bare Co(0001), C atom (in C5H5; bonded to H and 2 C, and to Co of the surface; one of 5 alike) of reacted MgCp2 (split into C5H5Mg (on Co) and C5H5 (on Co)), coverage 1.19 per nm² | PBEsol ΔSCF on r2SCAN+rVV10 geometries (remark: its lab check passed, but had no case like this; other products may be lower) | C 1s core-level binding energy relative to E$_F$ (calibrated against one experimental peak) 284.09 eV
bare W(110) slab, reaction HfCp(NMe2)3 → Hf(C5H5)(NMe2)2* + NMe2* (HfCp(NMe2)3 = (cyclopentadienyl)tris(dimethylamido)hafnium) at a full inhibitor layer of thiophene (bound by thiophene → C4H4S*; 2.7 per nm²), 1.48 nm² supercell | optB88-vdW//r2SCAN+rVV10 (remark: not checked against measurements; other bonds change too) | ΔE‡ relative to the separated reactants 0.20 eV | surface reaction barrier starting from the adsorbed state 1.34 eV | increase in TS energy caused by the inhibitor, relative to the uninhibited surface, each at its best site 2.43 eV | reaction energy before product desorption, relative to the separated reactants -0.94 eV
Cr on W's site beside a vacancy of Se in free-standing monolayer 2H-WSe2 | hybrid DFT (HSE06) | largest stable q (signed) 0.00 e | smallest stable q (signed) -1 e
self-trapped holes (a peroxide at charge +2) in amorphous In-Zn oxide (In:Zn = 1:3), on atoms within a few Å of an O site at the top of the valence band, originally bonded to Zn at 1.91 Å, Zn at 2.06 Å, Zn at 2.08 Å, In at 2.15 Å | DD-PBE0 (remark: a learned potential made the glass; not checked against measurements, and a related check on crystals missed; one site in one model) | trap depth E$_c$ − E$_t$ (0/2+) 1.78 eV | trap level E$_t$ − E$_v$ (0/2+) 1.00 eV
a-In–Ga–Zn–O with cation ratio In:Ga:Zn = 5:1:3, Ga atom (neighbours O at 1.90, 1.92, 1.96 and 1.99 Å; H at 1.74 Å; nearest metal In at 3.07 Å; 1.74 Å from the defect) at an O vacancy holding one H (charge +1; as H on metal; the missing O was bonded to 3 In and 1 Ga; nearest metals Ga at 1.8 Å, In at 2.2 Å, In at 2.3 Å, In at 2.3 Å and In at 3.4 Å) | DFT (r2SCAN) (remark: such values missed their lab check; a learned potential made the glass; the sign means little, as η is near 1) | ⁷¹Ga QCC (C_Q) -21.9 MHz | electric field gradient asymmetry parameter 0.92
La-doped wurtzite GaN with La on 25% of cation sites, relaxed lattice parameters and positions (zero stress), one Ga$_{36}$La$_{12}$N$_{48}$ SQS, no configurational averaging | DFT-PBEsol (remark: not checked against measurements) | static dielectric tensor component ε$_{11}$ = ε$_{22}$ at constant strain (3 ∥ c) 15.45 | ε$_∥$(0) for E ∥ c at fixed strain 18.32
V_O at the 180° (010) domain wall in orthorhombic Pca2_1 HfO$_2$, Pbca-type wall with reversed tetragonal displacements and in-register polar layers, defect of charge +2 at fractional coordinates (0.25, 0.25, 0.25) of the nonpolar parent, 4-fold oxygen site, wall area per defect 53 Å² | r2SCAN+rVV10 (remark: not checked against measurements; uncorrected for its images' field, which can attract the wall) | abs(ΔE) between the two domains 0.000 eV
V_Si on the Si/Ti-terminated (110) surface of FeB-type TiSi, unreconstructed surface | RPBE (remark: the same calculation in r2SCAN missed its lab check on pure metals' adatoms; a lower path may exist; uses lower magnetic states in which it wasn't relaxed; another, rearranged cut of this plane is lower; this ideal face wouldn't be stable in equilibrium; the path runs obliquely to this direction) | diffusion barrier E$_m$ along [001] 1.53 eV | activation energy Q for [001] diffusion, formation plus migration, at exact stoichiometry and 300 °C 3.15 eV | migration energy perpendicular to [001] 1.53 eV | E$_a$ of diffusion ⊥ [001], formation energy included, stoichiometric crystal at 300 °C 3.15 eV
proton bound to O at the head-to-tail 90° domain wall on (011) in polar orthorhombic (Pca21) HfO2, a twin that exchanges b and c, by the operation (a,c,b), charge +1, defect at (0.25, 0.75, 0.75) of the non-polar parent's cell, 3-fold O site, one defect per 74 Å² of wall | PBEsol on r2SCAN+rVV10 geometries (remark: not checked against measurements; the periodic cell distorts the wall's potential step; uncorrected for its images' field, which can attract the wall) | abs(ΔE) between the two domains 0.002 eV
ruthenium aluminide (Pm-3m), Pt$_{\mathrm{Ru}}$ center | DFT (r2SCAN) | relaxation volume in a 216-site supercell 1.0 Å³ | shortest defect–Al distance 2.63 Å | Bader net charge of the platinum atom forming the defect -2.29 e
rutile SnO2 (P42/mnm), interstitial H, in its lowest form at each charge | DD-r2SCAN (remark: not checked against measurements) | relaxation volume in charge state +1 with the Fermi level at the valence band maximum 1.9 Å³ | relaxation volume of the defect with charge +1, electron chemical potential at the CBM 10.6 Å³ | rate of change of the formation energy with equibiaxial tensile strain in (001), charge +1, Fermi level at the top of the valence band -33 meV/% | strain derivative of the defect formation energy for uniaxial stress along [100] (tensile strain positive), charge state +1, E$_F$ at the VBM, minimum over defect orientations -36 meV/% | strain coefficient of the formation energy (tension positive) for uniaxial loading along [100] with free lateral relaxation, most positive over orientations, charge +1, Fermi level at E$_V$ 23 meV/%
NMe3 adsorbed on bare NiAl(110), not dissociated, surface concentration 1.08E14 cm-2 | rev-vdW-DF2 (remark: the same calculation in r2SCAN+rVV10 missed its lab check) | adsorption energy, defined as E(adsorbate/surface) − E(surface) − E(free adsorbate) -1.01 eV